When the reaction Ga(acac)2* + F* + Hacac(g) → Ga(acac)3* + HF(g) at a top Ga atom (originally bonded to 3 F and 2 O) on surface-fluorinated β-Ga2O3(010), 11.6 F nm⁻² (periodic surface cell, 1.37 nm² in area) is calculated with RPBE//r²SCAN+rVV10 (remark: not checked against measurements; a state may be metastable; crowded by its periodic images; the surface is metastable, as it has a lower form), the energy of reaction for ligand uptake is 2.01 eV.
We ran r²SCAN+rVV10 on the reaction Ti(CH3COO)2* + CH3COOH(g) → Ti(CH3COO)3* + H* (on O) at a top Ti atom (originally bonded to 5 O) on clean rutile TiO2(110) surface (periodic surface cell, 1.15 nm² in area) (remark: not checked against measurements; a state may be metastable; sensitive to the slab's thickness) and found that its energy of reaction for ligand uptake is -0.72 eV.
When the reaction In(acac)* + F* + Sn(acac)2(g) → In(acac)2* + SnF(acac)(g) at a top In atom (originally bonded to 6 F) on InF3(01-12) (periodic surface cell, 1.17 nm² in area) is calculated with RPBE//r²SCAN+rVV10 (remark: not checked against measurements; a state may be metastable; crowded by its periodic images), the energy of reaction for ligand uptake is 0.66 eV.
When the reaction Hf* + F* + C2H6(g) → Hf(C2H5)* + HF(g) at the added Hf atom (originally bonded to 6 F) on HfF4(100) with one added HfF4 unit (1.52 nm² cell) is calculated with r²SCAN+rVV10 (remark: not checked against measurements), the energy of reaction for ligand uptake is 2.39 eV.
We ran RPBE//r²SCAN+rVV10 on the reaction Si* + F* + Si(CH3)3(OCH3)(g) → Si(OCH3)* + SiF(CH3)3(g) at a top Si atom (originally bonded to 3 O and 1 F) on α-cristobalite SiO2(101) at a surface fluorine density of 4.9 nm⁻² (periodic surface cell, 1.63 nm² in area) (remark: not checked against measurements) and found that its energy of reaction for ligand uptake is -0.19 eV.
When the reaction Al(hfac)* + Hhfac(g) → Al(hfac)2* + H* (on O) at a top Al atom (originally bonded to 3 O) on adsorbate-free amorphous Al2O3 (periodic surface cell, 1.11 nm² in area) is calculated with HSE06-D3(BJ)//r²SCAN+rVV10 (remark: not checked against measurements; a state may be metastable; crowded by its periodic images; one patch of a glass that a learned potential made), the energy of reaction for ligand uptake is -1.87 eV.
We ran RPBE//r²SCAN+rVV10 on the reaction Al* + F* + HCl(g) → AlCl* + HF(g) at a top Al atom (originally bonded to 5 F) on (11-20) facet of α-AlF3 (periodic surface cell, 1.39 nm² in area) (remark: not checked against measurements) and found that its energy of reaction for ligand uptake is 0.37 eV.
When the reaction Zr(OCH3)3* + F* + Si(CH3)3(OCH3)(g) → Zr(OCH3)4* + SiF(CH3)3(g) at a top Zr atom (originally bonded to already come out onto the surface, 6.4 Å from its site, and has 6 F) on ZrO2(-111) (monoclinic, fluorinated surface, 18.0 F/nm²) (reconstructed surface, 1.33 nm² cell) is calculated with ωB97M-V//r²SCAN+rVV10 (remark: not checked against measurements; includes a rearrangement of the surface; the surface has many rebuilt forms, and lower ones may exist; the surface is metastable, as it has a lower form), the energy of reaction for ligand uptake is -0.27 eV.
We ran RPBE//r²SCAN+rVV10 on the reaction Sr* + F* + Zn(C2H5)2(g) → Sr(C2H5)* + ZnF(C2H5)(g) at a top Sr atom (originally bonded to 7 F) on SrF2(111) (periodic surface cell, 1.29 nm² in area) (remark: not checked against measurements) and found that its energy of reaction for ligand uptake is 2.26 eV.
When the reaction Sn* + CH3COOH(g) → Sn(CH3COO)* + H* (on O) at a top Sn atom (originally bonded to 5 O) on clean rutile SnO2(110) surface (periodic surface cell, 1.29 nm² in area) is calculated with ωB97M-V//r²SCAN+rVV10 (remark: not checked against measurements; sensitive to the slab's thickness), the energy of reaction for ligand uptake is -3.30 eV.
When the reaction Hf(HCOO)3* + Cl* + HCOOH(g) → Hf(HCOO)4* + HCl(g) at a top Hf atom (originally bonded to 4 O and 3 Cl) on m-HfO2(-111) chlorinated to 9.2 Cl per nm² (periodic surface cell, 1.31 nm² in area) is calculated with r²SCAN+rVV10 (remark: not checked against measurements; includes the strain of a crowded layer; may include a rearrangement of the surface), the energy of reaction for ligand uptake is -0.91 eV.
We ran RPBE//r²SCAN+rVV10 on the reaction YCl2* + F* + HCl(g) → YCl3* + HF(g) at a top Y atom (originally bonded to 3 O and 3 F) on F-terminated bixbyite Y2O3(111) (3.1 F nm⁻²) (periodic surface cell, 1.94 nm² in area) (remark: not checked against measurements; a state may be metastable) and found that its energy of reaction for ligand uptake is 0.29 eV.
When the reaction Li* + CH3CN(g) → Li(CH3CN)* at a top Li atom (originally bonded to 5 F) on LiF(100) (1.18 nm² cell) is calculated with RPBE//r²SCAN+rVV10 (remark: not checked against measurements), the energy of reaction for ligand uptake is 0.12 eV.
We ran r²SCAN+rVV10 on the reaction Sc* + F* + Al(CH3)3(g) → Sc(CH3)* + AlF(CH3)2(g) at a top Sc atom (originally bonded to 6 F) on ScF3(100) at its sixfold site (1.62 nm² cell) (remark: not checked against measurements) and found that its energy of reaction for ligand uptake is 0.54 eV.
When the reaction Zr(CH3)* + F* + CH4(g) → Zr(CH3)2* + HF(g) at a top Zr atom (originally bonded to 6 F) on β-phase ZrF4(-111) (periodic surface cell, 1.80 nm² in area) is calculated with ωB97M-V//r²SCAN+rVV10 (remark: not checked against measurements), the energy of reaction for ligand uptake is 2.93 eV.
When the reaction LaH2* + F* + H2(g) → LaH3* + HF(g) at a top La atom (originally bonded to 9 F) on LaF3(0001) (periodic surface cell, 1.33 nm² in area) is calculated with rev-vdW-DF2//r²SCAN+rVV10 (remark: not checked against measurements), the energy of reaction for ligand uptake is 2.27 eV.